First-principles data

Q: What does PBEsol on HSE06 geometries give for a Ca-for-Zr substitution paired with H in an interstitial position in baddeleyite (ZrO2) (charge 0, spin 1/2, about C1 symmetry, nucleus: Zr with 7 O at 2.07 to 2.23 Å, 3.56 Å from the atom with the most spin, mean of 2 alike) (remark: this charge is never the stable one)?
A: The quadrupole interaction constant eQV_zz/h for zirconium-91 is -21.3 MHz and the spin density integrated over the atom's Voronoi cell is -0.002 electrons.